First-principles data

Crystal & Space group & Case & Method & Remark & Result & lab value \\
\hline
TaW$_{6}$ & R$\bar{3}$ & (10$\bar{1}$0)-oriented surface, 10.3 Å film & r2SCAN & - & surface energy γ 3.67 J m-2 & - \\
WPd5Cu4 & P4/mmm & - & EAM (force field) & doubtful: it relaxed to a cell whose proportions differ from the given one's by over 8% & softest optical mode frequency at q = 0 (negative if unstable) 40.55 cm-1 & - \\
scandium pyrosilicate (Sc$_{2}$Si$_{2}$O$_{7}$) & P2$_{1}$/c & - & PBEsol & - & directional harmonic mean hole mass ⟨1/m$_{h}$*⟩⁻¹ 1.909 m0 & - \\
Ba$_{2}$AgO$_{4}$ & I4/mmm & - & SevenNet-l3i5 (machine-learned potential) & - & heat of formation -1.55 eV/atom & - \\
La$_{2}$NiTiO$_{6}$ & R$\bar{3}$ & (11$\bar{2}$0)-oriented surface, 5.6 Å film & PBEsol+DMFT & not the ground state & calculated band gap 3.16 eV & - \\
Mo$_{5}$B$_{2}$P & Fmmm & Se substitutional on P, 1 in 4 & r2SCAN+SOC & - & density of electronic states g(E) within roughly 0.4 eV on either side of the Fermi level 0.623 states/eV per atom & - \\
LaCuIn$_{3}$ & I4mm & - & PET-OMAD-S (machine-learned potential) & - & softest optical mode frequency at q = 0 (negative if unstable) 45.41 cm-1 & - \\
Ti2C & Fd-3m & neutral C vacancy, 24-atom cell, Ti-rich & r2SCAN & - & formation enthalpy 0.97 eV & - \\
VCdI$_{4}$ & - & neutral vacant vanadium site in a sheet, 36-atom cell & HSE06 & - & EA 5.04 eV & - \\
Y6GaSn2 & P-62m & (10-10) surface, 14.2 Å film & r2SCAN & - & density of electronic states g(E) within roughly 0.2 eV on either side of the Fermi level 1.268 states/eV per atom & - \\
Sn5Ge5Si2 & P3m1 & Pb substituting for Ge (site 1 of 5), 1 in 15 & PBEsol+D3(BJ) & doubtful: it includes the strain energy of another functional's geometry & energy of substitution 0.82 eV & - \\
Au$_{5}$Zn$_{4}$Al & P4/mmm & - & HISS & - & calculated band gap 0.00 eV & - \\
Ta$_{2}$CN & P$\bar{3}$m1 & neutral vacant C site, 32-atom cell, from the pure elements & PBEsol & - & formation enthalpy 1.66 eV & - \\
full-Heusler HfNi$_{2}$Sn & Fm$\bar{3}$m & Nb substitutional on Hf, 1 in 8 & MS-B86bl & - & density of electronic states g(E) within roughly 0.4 eV on either side of the Fermi level 0.490 states/eV per atom & - \\
Ag$_{2}$BC$_{11}$F$_{10}$ & Cm & close pair & rVV10 & doubtful: the reference from which the result counts may be unsound & pairwise interaction energy ΔE$_{int}$ (positive = repulsive) -1.978 eV & - \\
HfNbPtS$_{6}$ & P3m1 & neutral Pt antisite on the Nb site, 36-atom cell, from the pure elements & r2SCAN+D3(BJ) & - & formation enthalpy 2.95 eV & - \\
Zr2VSe6 & C2/m & - & rVV10 & - & density of electronic states g(E) within roughly 0.4 eV on either side of the Fermi level 0.489 states/eV per atom; spin polarization ratio near the Fermi energy 66.22 %; maximum phonon frequency at Γ (simulation cell) 240.6 cm-1; maximum local spin moment 1.230 μ_B & - \\
GaAl$_{2}$As$_{3}$ & P3m1 & neutral vacant As site (next to 1 Al and 3 Ga), 24-atom cell, from the pure elements & PET-MAD-S 1.6 (machine-learned potential) & - & formation enthalpy 3.67 eV & - \\
LaMn$_{2}$SiN & Cmcm & (1 0 0)-oriented surface, 5.7 Å film & N12 & not the ground state & magnetization M 0.59 μB/atom & - \\
Co$_{4}$Ni$_{5}$ & I4/mmm & - & MACE-MPA-0 (machine-learned potential) & - & elastic stiffness coefficient c$_{44}$ 143.5 GPa; Poisson's ratio (Hill) 0.283; speed of sound (longitudinal, polycrystalline) 6.432 km/s; polycrystalline transverse sound velocity 3.539 km/s; Debye temperature (elastic) 529.0 K & - \\
K$_{2}$TlCl$_{3}$ & Immm & (0 0 1)-oriented surface, 20.0 Å film & r2SCAN & - & IP 5.17 eV & - \\
FrCrSe$_{2}$ & R$\bar{3}$m & (11$\bar{2}$0)-oriented surface, 3.9 Å film & PBEsol & - & surface energy γ 0.22 J m-2 & - \\
SrCaInN & Cmcm & - & PET-MAD-S 1.6 (machine-learned potential) & - & atomic volume 24.4 Å³/atom & - \\
diindium trisulfide (In$_{2}$S$_{3}$) & Fddd & (0 1 0)-oriented surface, 8.0 Å film & HISS & - & calculated band gap 2.21 eV & bulk In2S3 (β, I41/amd): band gap 2.0 eV \\